Compound, Space group, Functional, Remark, Energy of mixing from Mo2STe3 and Mo2SSe3 in the Pmn21 structure [meV/atom]
Mo4S2Te5Se, Pm, hybrid DFT (HSE06), doubtful: it includes the strain energy of another functional's geometry, 0.754